First-principles data

formula	symmetry	theory	cohesive-energy deficit in the random-phase approximation (RPA) [eV/atom]
P	C2/m	derived from diffusion Monte Carlo on cohesion (with LDA's fixed nodes) and from the RPA on formation and cohesion (on r2SCAN's orbitals)	0.03
forsterite (Mg₂SiO₄)	-	derived from diffusion Monte Carlo on cohesion (with LDA's fixed nodes) and from the RPA on formation and cohesion (on r2SCAN's orbitals)	0.22
C₃N₄	P6₃/m	derived from diffusion Monte Carlo on cohesion (with LDA's fixed nodes) and from the RPA on formation and cohesion (on r2SCAN's orbitals)	0.31
Ba3SiO5	I4/mcm	derived from diffusion Monte Carlo on cohesion (with LDA's fixed nodes) and from the RPA on formation and cohesion (on r2SCAN's orbitals)	0.20
NaBaPS4	P21/m	derived from diffusion Monte Carlo on cohesion (with LDA's fixed nodes) and from the RPA on formation and cohesion (on r2SCAN's orbitals)	0.11
α-AlPO₄	-	derived from diffusion Monte Carlo on cohesion (with LDA's fixed nodes) and from the RPA on formation and cohesion (on r2SCAN's orbitals)	0.30
Ba₃As₂P	P6̄2m	derived from diffusion Monte Carlo on cohesion (with LDA's fixed nodes) and from the RPA on formation and cohesion (on r2SCAN's orbitals)	0.08
BeAl₂SiN₄	Pmn2₁	derived from diffusion Monte Carlo on cohesion (with LDA's fixed nodes) and from the RPA on formation and cohesion (on r2SCAN's orbitals)	0.22
Na₂BaMg(PO₄)₂	P3̄	derived from diffusion Monte Carlo on cohesion (with LDA's fixed nodes) and from the RPA on formation and cohesion (on r2SCAN's orbitals)	0.26
Ca₄AsBr₅	C2/m	derived from diffusion Monte Carlo on cohesion (with LDA's fixed nodes) and from the RPA on formation and cohesion (on r2SCAN's orbitals)	0.31
ordered Ba₀.₈Sr₀.₂O	R3̄m	derived from diffusion Monte Carlo on cohesion (with LDA's fixed nodes) and from the RPA on formation and cohesion (on r2SCAN's orbitals)	0.13
SiAs4Te8	F-43m	derived from diffusion Monte Carlo on cohesion (with LDA's fixed nodes) and from the RPA on formation and cohesion (on r2SCAN's orbitals)	0.11
BaSi6N8	Imm2	derived from diffusion Monte Carlo on cohesion (with LDA's fixed nodes) and from the RPA on formation and cohesion (on r2SCAN's orbitals)	0.22
BaIBr	Pnma	derived from diffusion Monte Carlo on cohesion (with LDA's fixed nodes) and from the RPA on formation and cohesion (on r2SCAN's orbitals)	0.30
BaAl(BO3)F2	P63/m	derived from diffusion Monte Carlo on cohesion (with LDA's fixed nodes) and from the RPA on formation and cohesion (on r2SCAN's orbitals)	0.35
Sb₃O₄F	P2/c	derived from diffusion Monte Carlo on cohesion (with LDA's fixed nodes) and from the RPA on formation and cohesion (on r2SCAN's orbitals)	0.15